With r²SCAN, we obtain for AlZr4N2S (space group P-6m2) a mean Bader charge (Al) of -0.98 e, a mean Bader charge (Zr) of 1.60 e, a mean Bader charge (N) of -1.98 e and a mean Bader charge (S) of -1.47 e.
With r2SCAN+U, we obtain for Mg2MnAsO6 (space group P1) a largest spin moment within a sphere of 3.32 μB.
Calculations on CuAg4Ga2 (space group Cmmm) with r²SCAN yield a mean Bader basin volume (Cu) of 13.2 Å³, a mean Bader basin volume (Ag) of 18.9 Å³ and a mean Bader basin volume (Ga) of 14.7 Å³.
With r²SCAN, we obtain for NbRhIrPt (space group Pmmm) a nearest neighbours (Nb–Ir) of 2.75 Å and a nearest neighbours (Rh–Pt) of 2.75 Å.
With r²SCAN, we obtain for SrIr2In2 (space group I4/mmm) a shear modulus of 34.0 GPa, a Young's modulus of 92.2 GPa, a Poisson ratio of 0.36, a density of 10.4 g/cm³, a hydrostatic bulk modulus of 106 GPa and a universal anisotropy index of 0.31.
With r2SCAN+rVV10, we obtain for La6SbSe3S2 (space group C2/m) a nearest neighbours (La–S) of 2.94 Å, a nearest neighbours (La–Se) of 2.99 Å and a nearest neighbours (La–Sb) of 3.11 Å.
With HSE06, we obtain for ScCrO2Br2 (space group Pmm2) a calculated least direct gap of 3.16 eV.
With r²SCAN, we obtain for ThCu2Si2 (space group I4/mmm) an elastic constant (C11) of 244 GPa, an elastic constant (C12) of 71.1 GPa, an elastic constant (C13) of 99.1 GPa, an elastic constant (C33) of 211 GPa, an elastic constant (C44) of 91.4 GPa and an elastic constant (C66) of 76.1 GPa.